Simulation summary

theta-Al2O3 (C2/m), aluminum–oxygen divacancy (V_Al–V_O), charge -2, spin 1/2, on the Al site with 4 O at a mean 1.77 Å and the O site with 3 Al at a mean 1.83 Å, about Cs symmetry, nucleus: Al with 6 O at 1.81 to 2.08 Å, part of the defect, 7.56 Å from the atom with the most spin
functional: DD-PBE0 on HSE06 geometries
quadrupole coupling eQVzz/h of ²⁷Al: -12.1 MHz
net spin on the atom (in its Voronoi cell): 0.000 electrons

Al1 N1, Ag on the Al site (Ag_Al), charge 0, spin 1, about C1 symmetry, nucleus: Al with 4 N at 1.88 to 1.90 Å, 4.6 Å from the atom with the most spin
functional: PBEsol on HSE06 geometries
quadrupole coupling eQVzz/h of ²⁷Al: 3.34 MHz
net spin on the atom (in its Voronoi cell): 0.002 electrons